DFT results

According to SevenNet-0 (machine-learned potential), Ti2NbCu3 [P3m1] (at 15 GPa) has an average volume per atom of 13.2 Å^3/atom.
According to r2SCAN, Pb2SbBr [#156] (-0.75% biaxial strain parallel to (0001)) has an average volume per atom of 38.5 Å^3/atom.